{"formula": "orthorhombic GaAlNi", "sg": "Amm2, #38", "xc": "PBEsol", "remark": "without LO-TO splitting", "maximum zone-center phonon frequency (no LO-TO splitting) [cm^-1]": 392}
{"formula": "hexagonal Cu2Nb", "sg": "P6/mmm, #191", "case": "pressurized to 12 GPa", "xc": "PBEsol", "remark": "without LO-TO splitting", "maximum zone-center phonon frequency (no LO-TO splitting) [cm^-1]": 282}
{"formula": "rhombohedral Zn2Hg2CdSe5", "sg": "R3m, #160", "xc": "SevenNet-l3i5 (machine-learned potential)", "remark": "without LO-TO splitting", "maximum zone-center phonon frequency (no LO-TO splitting) [cm^-1]": 197}
{"formula": "trigonal Sn3TiSSe7", "sg": "P3m1, #156", "xc": "r2SCAN+D3(BJ)", "remark": "without LO-TO splitting", "maximum zone-center phonon frequency (no LO-TO splitting) [cm^-1]": 327}
{"formula": "rhombohedral titanium nitride bromide", "sg": "R-3m, #166", "case": "under uniaxial strain of -3% in the [11-20] direction", "xc": "r2SCAN+D3(BJ)", "remark": "without LO-TO splitting", "maximum zone-center phonon frequency (no LO-TO splitting) [cm^-1]": 636}
{"formula": "cubic V4WZr", "sg": "F-43m, #216", "xc": "MACE-MPA-0 (machine-learned potential)", "remark": "without LO-TO splitting", "maximum zone-center phonon frequency (no LO-TO splitting) [cm^-1]": 280}
{"formula": "orthorhombic AlNa2I3", "sg": "Immm, #71", "xc": "r²SCAN", "remark": "without LO-TO splitting", "maximum zone-center phonon frequency (no LO-TO splitting) [cm^-1]": 137}
{"formula": "Zr2Fe2Al", "sg": "Immm", "case": "+1.5% uniaxial strain along [100]", "xc": "HSE06", "remark": "without LO-TO splitting", "maximum zone-center phonon frequency (no LO-TO splitting) [cm^-1]": 325}
{"formula": "cubic Ni4PtZr", "sg": "F-43m, #216", "case": "pressurized to 5 GPa", "xc": "HSE06", "remark": "without LO-TO splitting", "maximum zone-center phonon frequency (no LO-TO splitting) [cm^-1]": 390}
{"formula": "hexagonal PtRhTa", "sg": "P6_3/mmc, #194", "xc": "HSE12s", "remark": "without LO-TO splitting", "maximum zone-center phonon frequency (no LO-TO splitting) [cm^-1]": 195}
{"formula": "cubic BiAlBa2O6", "sg": "Fm-3m, #225", "xc": "SevenNet-0 (machine-learned potential)", "remark": "without LO-TO splitting", "maximum zone-center phonon frequency (no LO-TO splitting) [cm^-1]": 565}
{"formula": "tetragonal Ga4LuN5", "sg": "I4/m, #87", "xc": "PET-OMAD-S+D3(BJ) (machine-learned potential)", "remark": "without LO-TO splitting", "maximum zone-center phonon frequency (no LO-TO splitting) [cm^-1]": 661}